First-principles data

Compound; Symmetry; Functional; Remark; Highest optical phonon frequency at Γ [cm-1]
Be2GeSiP4; I-4; PET-OMat-S (machine-learned potential); without LO-TO splitting; 600